[r2SCAN+rVV10] ordered InSb0.5P0.5 (102) surface [I-42d]: surface energy = 0.67 J/m²
[DFT-r2SCAN] Ag16Cu8RhP7Se32 (010) surface [P1]: surface energy = 0.25 J/m²
[DFT-r2SCAN] HoGa6 (211) surface [P4/nbm] (remark: perhaps lowered by a distortion): surface energy = 0.86 J/m²
[DFT-r2SCAN] Gd4CCl5 (001) surface [C2/m]: surface energy = 0.26 J/m²
[DFT-r2SCAN] Nb5Mo5Si6 (31-2) surface [Cm]: surface energy = 2.50 J/m²
[DFT-r2SCAN] Sc16Al47Si (001) surface [I4/mmm]: surface energy = 1.39 J/m²
[DFT-r2SCAN] BaSi6ON8 [Imm2], (310) surface: surface energy = 2.17 J/m²
[DFT-r2SCAN] La4Cu3O4S4 (114) surface [I-42m]: surface energy = 0.67 J/m²
[DFT-r2SCAN] ordered Ba0.5Ca0.5O (011) surface [Pnma]: surface energy = 0.93 J/m²
[DFT-r2SCAN] Bi17ScIn6O36 (01-1) surface [P1]: surface energy = 0.46 J/m²
[DFT-PBEsol] Ti2CuGa [P4/mmm], (001) surface: surface energy = 2.25 J/m²
[DFT-r2SCAN] Ta18AlGe11 (023) surface [C2]: surface energy = 1.84 J/m²
[DFT-r2SCAN] Ba2AuScO4 [P4/mmm], (210) surface: surface energy = 0.97 J/m²
[r2SCAN+rVV10] CuHgSe2 (114) surface [I-42d]: surface energy = 0.48 J/m²
[DFT-r2SCAN] Lu2CdSe4 (100) surface [Fd-3m]: surface energy = 0.60 J/m²
[r2SCAN+rVV10] ordered AlSb0.5P0.5 (110) surface [P-4m2]: surface energy = 1.04 J/m²
[r2SCAN+rVV10] D03 TaW3 (111) surface: surface energy = 4.19 J/m²
[DFT-r2SCAN] Zr2ZnAl3 [R-3m], (01-15) surface: surface energy = 1.92 J/m²
[r2SCAN+rVV10] In2SnS (211) surface [I-42d]: surface energy = 0.60 J/m²
[r2SCAN+rVV10] KTe2F9 (01-1) surface [P-1]: surface energy = 0.21 J/m²
[DFT-r2SCAN] Fe2Si (10-10) surface [P-3m1]: surface energy = 2.18 J/m²
[r2SCAN+rVV10] Ni2V4O9 (10-2) surface [Cc]: surface energy = 1.47 J/m²
[DFT-r2SCAN] ordered Mg0.25Cd0.75Se (331) surface [P-43m]: surface energy = 0.53 J/m²
[DFT-r2SCAN] bct Pa (321) surface: surface energy = 1.78 J/m²
[DFT-r2SCAN] CsYCdSe3 (110) surface [Cmcm]: surface energy = 0.41 J/m²
[DFT-r2SCAN] HoNiAl [P-62m], (21-31) surface, no spin: surface energy = 1.57 J/m²
[r2SCAN+rVV10] BaLa3Se4 (10-13) surface [P63/mmc]: surface energy = 0.88 J/m²
[r2SCAN+rVV10] AgCd2GaSe4 (11-2) surface [Cm]: surface energy = 0.45 J/m²
[DFT-r2SCAN] Tc3Fe9Co (01-1) surface [P1]: surface energy = 2.59 J/m²
[DFT-r2SCAN] Tb2MgIr2 (001) surface [C2/c]: surface energy = 1.43 J/m²
[r2SCAN+rVV10] PbS3 (10-1) surface [P21/m]: surface energy = 0.30 J/m²
[DFT-r2SCAN] Ba2AlGe2 (211) surface [Immm]: surface energy = 0.49 J/m²